First-principles data

Zr8Co2IrPt in P422, 1/1 SL by optB88-vdW → calculated energy band gap 0.0 eV
LiNaTaNbSe6 in Cm, 1/1 SL by PBEsol → enthalpy of formation -0.6 eV/atom
Ge2Po2TeS in Pm, 1/1 SL by OFR2 → calculated energy band gap 0.0 eV
K2Na2PoTe in P4mm, 1/1 SL by PBEsol+D3 → enthalpy of formation -1.0 eV/atom
IrGaSi in P2/c, 2/2 SL by r2SCAN → volume 15 Å^3/atom
FeCo2Ni2Pt in Amm2, 1 + 1 superlattice by PBEsol → calculated energy band gap 0.0 eV
Sc2AgMg in Cmcm by rMS-RPBEl → DOS within ~0.4 eV of E_F 0.859 states/eV per atom
AuInGeSe2S2 in P-4, 2/2 SL by SevenNet-l3i5 (machine-learned potential) → volume 26 Å^3/atom
CdTi2C in R-3m by PET-OMAD-S (machine-learned potential) → volume 15 Å^3/atom
LaScPd2InGa in P2/c, 2/2 SL by PBEsol → enthalpy of formation -0.8 eV/atom
Sr2MgH6 in P-3m1 by r2SCAN (remark: doubtful) → effective mass of electrons 0.42 m₀
VRuCoPt in Pmmm by rSCAN → DOS within ~0.4 eV of E_F 0.764 states/eV per atom
Ba2AgIrS4 in Amm2, 2/2 SL by r2SCAN → ρ 5.621 g/cm3, mean nearest-neighbor separation 2.599 angstrom, a-axis length 11.02 angstrom, unit cell dimension b 6.939 angstrom, c lattice constant 10.86 angstrom, mean nearest-neighbour (NN) distance of iridium for a coordination number of 4 2.349 angstrom
Na2Sr2ZnHgBi2 in P-4m2, 3/3 SL by r2SCAN → volume 30 Å^3/atom
LaCoIn2Bi in P4/mmm by PET-OMat-S (machine-learned potential) → bulk modulus B 57 GPa
NbVRe2B4 in Amm2 by PET-OMAD-S (machine-learned potential) → bulk modulus B 287 GPa
ZrRu2SiGe in Pmmn, 2/2 SL by PET-OMAD-S (machine-learned potential) → enthalpy of formation -0.6 eV/atom
Na2SrCaSb2 in P-4m2, 1/1 SL by PBEsol → volume 34 Å^3/atom
TiAu2 in I4/mmm by SevenNet-0 (machine-learned potential) → enthalpy of formation -0.5 eV/atom
Ti6TeS in Amm2, 1 + 1 superlattice by MS-B86bl (remark: doubtful: it includes the strain energy of another functional's geometry) → enthalpy of formation -0.6 eV/atom
W2Pt2AlCu in P4mm, 1/1 SL by PBEsol → calculated energy band gap 0.0 eV
Li2LaYCu4P4 in P-3m1, 1/1 SL by mBEEF → DOS within ~0.4 eV of E_F 0.066 states/eV per atom
CsCN in R3m by HSE06 → enthalpy of formation -0.3 eV/atom [observed: CsCN (Pm-3m): formation enthalpy = -0.39 eV/atom (298 K)]
BaSrGaNbO6 in R-3m, 2/2 SL by SevenNet-0 (machine-learned potential) → volume 13 Å^3/atom
Hf2RuRh in P4/mmm, 4 + 4 superlattice by PBEsol → volume 17 Å^3/atom
RuIn2 in P4/mmm by r2SCAN → DOS within ~0.4 eV of E_F 0.454 states/eV per atom
PdAg2Au2 in Pmmn, 2/2 SL by r2SCAN → mean nearest-neighbour (NN) distance of silver for a coordination number of 12 2.876 angstrom
MoWCr4 in F-43m, 1 + 1 superlattice by r2SCAN → volume 13 Å^3/atom
rhombohedral Ni3C by TM (remark: doubtful: it includes the strain energy of another functional's geometry) → enthalpy of formation 0.0 eV/atom [observed: Ni3C (hexagonal, R-3c): formation enthalpy = 36 kJ/mol, or 0.0933 eV/atom (298 K)]
BaPdRuSiGe in C222, 2/2 SL by LDA → volume 20 Å^3/atom
ScInNb2O8 in P2, 1/1 SL by SevenNet-0 (machine-learned potential) → volume 12 Å^3/atom
NbWB4 in R3m, 1/1 SL by r2SCAN → ρ 9.341 g/cm3, mean nearest-neighbor separation 1.946 angstrom, a-axis length 3.032 angstrom, c lattice constant 21.44 angstrom, mean nearest-neighbour (NN) distance of tungsten for a coordination number of 10 2.353 angstrom, mean nearest-neighbour (NN) distance of niobium for a coordination number of 10 2.407 angstrom